| Crystal | Symmetry | Theory | Density [g/cm³] | Energy above competing phases [meV/atom] | Cohesive energy [eV/atom] | States at Fermi level [per eV per atom] |
|---|---|---|---|---|---|---|
| orthorhombic PdMn₂ | Cmcm, orthorhombic | r2SCAN | 8.09 | 3 | 3.88 | 0.47 |